Computed values

PW91 gives CoPtGeSi (space group Pmn21) a D(E) averaged from about 0.2 eV below to about 0.2 eV above EF of 0.231 states/eV per atom.
optB88-vdW predicts that a (11-20) slab of SrLa (space group P-6m2) (thickness t = 9.6 Å) has a D(E) averaged from about 0.2 eV below to about 0.2 eV above EF of 1.779 states/eV per atom.
WC predicts that hcp Ag has a D(E) averaged from about 0.2 eV below to about 0.2 eV above EF of 0.289 states/eV per atom and an average electron speed at the Fermi level of 12.99 10⁵ m/s.
DFT (PBE) gives the (100) surface of beta-Sn (space group I41/amd) (11.9 Å film) (remark: doubtful) a D(E) averaged from about 0.2 eV below to about 0.2 eV above EF of 0.550 states/eV per atom.
DFT (PBEsol) gives a (10-10) slab of NiPt (space group R-3m) (thickness t = 3.9 Å) a D(E) averaged from about 0.2 eV below to about 0.2 eV above EF of 1.821 states/eV per atom, a spin polarization ratio near the Fermi energy of -47.13 % and a maximum atom-resolved spin moment of 0.862 μB.
DFT (LDA) predicts that rock-salt HfN (space group Fm-3m) has a D(E) averaged from about 0.2 eV below to about 0.2 eV above EF of 0.296 states/eV per atom and an average electron speed at the Fermi level of 11.12 10⁵ m/s.
DFT (PBEsol) gives Pd2SiGe (space group P21) a D(E) averaged from about 0.2 eV below to about 0.2 eV above EF of 0.306 states/eV per atom.
optB86b-vdW gives a 2D sheet of TiSnSSe3 (space group Cm) (3 layers thick) a D(E) averaged from about 0.2 eV below to about 0.2 eV above EF of 0.229 states/eV per atom.
PBEsol+SOC predicts that the (110) surface of In (space group Im-3m) (5.4 Å film) has a D(E) averaged from about 0.2 eV below to about 0.2 eV above EF of 0.657 states/eV per atom.
DFT (PBE) gives a (100) slab of MnFe6 (space group C2/m) (thickness t = 13.3 Å) a D(E) averaged from about 0.2 eV below to about 0.2 eV above EF of 1.053 states/eV per atom, a spin polarization ratio near the Fermi energy of 23.61 % and a maximum atom-resolved spin moment of 2.709 μB.
DFT (PBE) predicts that a (001) slab of Ni (space group Fm-3m) (thickness t = 10.4 Å) has a D(E) averaged from about 0.2 eV below to about 0.2 eV above EF of 1.599 states/eV per atom, a spin polarization ratio near the Fermi energy of -79.26 % and a maximum atom-resolved spin moment of 0.751 μB.
PBE+rVV10L gives a (001) slab of Hf2ZrCN2 (space group I4/mmm) (thickness t = 20.8 Å) a D(E) averaged from about 0.2 eV below to about 0.2 eV above EF of 0.244 states/eV per atom.
DFT (PBEsol) predicts that the (100) surface of RuCuAl4 (space group P21/m) (8.2 Å film) has a D(E) averaged from about 0.2 eV below to about 0.2 eV above EF of 0.459 states/eV per atom.
DFT (PBE) gives the (11-20) surface of MoSiC2 (space group R3m) (4.7 Å film) a D(E) averaged from about 0.2 eV below to about 0.2 eV above EF of 0.416 states/eV per atom.
DFT (r2SCAN) gives a (001) slab of MnP-type NiSi (space group Pnma) (thickness t = 8.3 Å) a D(E) averaged from about 0.2 eV below to about 0.2 eV above EF of 0.466 states/eV per atom.
DFT (LDA) predicts that a (10-10) slab of delta′-NbN (thickness t = 10.3 Å) has a D(E) averaged from about 0.2 eV below to about 0.2 eV above EF of 0.537 states/eV per atom.